formula; symmetry; case; functional; remark; result
clean (0001) face of hexagonal-phase La₂O₃; -; top La atom (originally bonded to 6 O) carrying 1 hfac (the surface has 1 H on its O atoms), in-plane supercell area: 1.20 nm2; r2SCAN+rVV10; -; "Bader charge of the La atom 2.11 e; total Bader charge of the ligands -0.91 e; outward displacement of the La atom 0.05 Å; length of the La atom's shortest bond to the surface 2.30 Å; number of the La atom's remaining bonds to the surface 6"
YAl3N4; Cm; La on Y's site, an ordered alloy; r2SCAN meta-GGA; -; Bader charge of the La atom (defect charge 0) 1.75 e
GeSi₃; P4̄m2, No. 115; La atom occupying a Si lattice site (La_Si), ordered alloy, 2g site coordinated by 2 Si and 2 Ge, mean distance 2.38 Å; r2SCAN meta-GGA; may be far off, from a poor partition; "Bader charge of the La atom (defect charge +1) 1.45 e; Bader charge of the La atom (defect charge 0) 1.48 e; Bader charge of the La atom (defect charge -1) 1.47 e"
LaF₃(0001); -; top La atom (originally bonded to 9 F) carrying 3 Br (the surface has 3 F fewer), in-plane supercell area: 1.33 nm2; r2SCAN+rVV10; -; "Bader charge of the La atom 2.30 e; total Bader charge of the ligands -2.11 e; outward displacement of the La atom 0.01 Å; length of the La atom's shortest bond to the surface 2.41 Å; number of the La atom's remaining bonds to the surface 7"
InAl₇N₈; Cm, No. 8; La atom occupying an Al lattice site (La_Al), alloy with ordered site occupancy, 2a crystallographic site with 4 adjacent nitrogen atoms, 1.91 Å away on average; r2SCAN meta-GGA; -; "Bader charge of the La atom (defect charge +1) 1.84 e; Bader charge of the La atom (defect charge 0) 1.81 e"
La on Mo's site in a stack of amorphous Al2O3 between Mo(110) electrodes; -; 0.8 Å from the outermost electrode layer at interface 1, site with 3 Al + 10 Mo nearest neighbours, areal density 8.9×10¹³ cm⁻²; LAK; "one site in one model; unstable Bader basins"; Bader charge of the La atom 0.95 e
La replacing Ti in the TiN(001)/m-HfO₂(010)/TiN(001) MIM stack; -; 1.0 Å from the outermost electrode layer at interface 1, site with 5 N + 1 O nearest neighbours, areal density 9.4×10¹³ cm⁻²; LAK; one site in one model; Bader charge of the La atom 1.98 e
ceria (CeO₂); Fm3̄m, No. 225; La atom occupying a Ce lattice site (La_Ce); r2SCAN meta-GGA; this charge state isn't settled; "Bader charge of the La atom (defect charge +1) 2.17 e; Bader charge of the La atom (defect charge -1) 2.14 e"
LaCl₃(101̄0); -; top La atom (originally bonded to 8 Cl) carrying 1 CH3 (the surface has 1 Cl fewer), in-plane supercell area: 1.96 nm2; r2SCAN+rVV10; -; "Bader charge of the La atom 2.12 e; total Bader charge of the ligands -0.60 e; outward displacement of the La atom 0.00 Å; length of the La atom's shortest bond to the surface 2.90 Å; number of the La atom's remaining bonds to the surface 7"
HZO; Cmmm, No. 65; La atom occupying a Zr lattice site (La_Zr); r2SCAN meta-GGA; -; Bader charge of the La atom (defect charge -1) 2.16 e
cubic yttrium oxide; Ia3̄, No. 206; La atom occupying an Y lattice site (La_Y), site 8a, first coordination shell 6 × O, average site–O distance 2.28 Å; r2SCAN meta-GGA; -; "Bader charge of the La atom (defect charge 0) 2.10 e; Bader charge of the La atom (defect charge -1) 1.72 e"
aluminum nitride; -; La atom occupying an Al lattice site (La_Al); r2SCAN meta-GGA; -; Bader charge of the La atom (defect charge 0) 1.80 e
rutile titanium dioxide; P4₂/mnm, No. 136; La atom occupying a Ti lattice site (La_Ti); r2SCAN meta-GGA; -; "Bader charge of the La atom (defect charge +1) 2.18 e; Bader charge of the La atom (defect charge -1) 2.14 e"
YAG (Y3Al5O12); Ia-3d; La on Y's site; r2SCAN meta-GGA; -; "Bader charge of the La atom (defect charge 0) 2.14 e; Bader charge of the La atom (defect charge -1) 1.99 e"
ferroelectric lithium niobate; -; La atom occupying a Li lattice site (La_Li); r2SCAN meta-GGA; -; "Bader charge of the La atom (defect charge +3) 2.14 e; Bader charge of the La atom (defect charge +2) 2.12 e"
ScAl₇N₈; Cm, No. 8; La atom occupying an Al lattice site (La_Al), alloy with ordered site occupancy, 2a crystallographic site with 4 adjacent nitrogen atoms, 1.91 Å away on average; r2SCAN meta-GGA; -; "Bader charge of the La atom (defect charge 0) 1.81 e; Bader charge of the La atom (defect charge -1) 1.64 e"
magnesium aluminate spinel; Fd3̄m, No. 227; La atom occupying a Mg lattice site (La_Mg); r2SCAN meta-GGA; -; Bader charge of the La atom (defect charge +1) 2.11 e
La substituting for Mo in an amorphous SiO₂ capacitor with Mo(110) electrodes and 1.8 additional O atoms per nm²; -; 1.6 Å from the outermost electrode layer at interface 1, site with 6 Mo + 2 O nearest neighbours, areal density 8.9×10¹³ cm⁻²; HSE06 hybrid DFT; "one site in one model; the defect moves or rebonds away from this site"; Bader charge of the La atom 1.81 e
La_Ti in the TiN(001)/m-ZrO₂(010)/TiN(001) stack with 5.5 excess O per nm²; -; at interface 1, in the electrode monolayer next to the oxide, with 5 N–defect and 1 O–defect bonds, 9.2×10¹³ cm⁻²; DFT (PBEsol); one site in one model; Bader charge of the La atom 1.85 e